With DFT (r2SCAN), we obtain for the (100) surface of CuCdGaS3 [Cm] (remark: may be polar) a specific surface energy of 0.59 J/m^2. Calculations on the (112̄0) face of O9 Pb3 Ti1 Zr2 [P3m1] with DFT (r2SCAN) yield a specific surface energy of 1.04 J/m^2. With DFT (r2SCAN), we obtain for the (213) surface of chalcopyrite ZnSnAs2 [I-42d] (remark: may be polar) a specific surface energy of 0.81 J/m^2. Calculations on the (010) surface of Ba3SrSb2O9 [P-1] with DFT (r2SCAN) yield a specific surface energy of 0.98 J/m^2.